Simulation summary

formula  system  theory  remark  result
amorphous In-Ga-Zn oxide (In:Ga:Zn = 1:1:4)  In atom (bonded to 6 O; to 5 O without the defect; 3.09 Å from the defect) at an O vacancy (charge +2; the missing O was bonded to 1 Ga and 3 Zn; nearest metals Ga at 1.8 Å, Zn at 2.0 Å, Zn at 2.3 Å, Zn at 2.5 Å and Ga at 2.9 Å)  r2SCAN meta-GGA  not checked against measurements; a learned potential made the glass; without the cell's charged background, about 0.2 eV higher per unit of positive charge; with the core hole its sign may differ  initial-state ΔBE(In 1s) vs. the In mean in the defect-free film -0.18 eV; defect-induced initial-state shift in the In 1s binding energy of the same atom -0.11 eV
initially bare Mo(100), then modified (added S: 10.1 per nm²)  recoil ejection of S from the surface, kick along the outward normal to the S atom, which has 4 S-Mo bonds to the surface and is outermost, 0.79 nm² cell at 0 K  RPBE on r2SCAN geometries  the same calculation in r2SCAN missed its lab check on differences between elements' cohesive energies  rigid dissociation energy for loss of neutral S (no atoms relaxed) 4.89 eV